Simulation summary

DFT (r2SCAN) predicts that Se substituting for Sb (site 1 of 3) in In8P5Sb3 (P1) (1 in 6) (remark: doubtful) has a substitution energy of -0.40 eV.
vdW-DF2 predicts that Ga_{Zn} in tetragonal BeZnSi2P4 (I-4, #82) (on 1 of 4 sublattice sites) has a substitution energy of 1.18 eV.
DFT (PBEsol) predicts that N_{O} (4-fold site) in monoclinic HgWO4 (C2/c, #15) (on 1 of 16 sublattice sites) has a substitution energy of 4.21 eV.
OFR2 gives Ag substituting for Mo in MoIr3 (P63/mmc) (1 in 6) (remark: doubtful: it includes the strain energy of another functional's geometry) a substitution energy of 2.50 eV.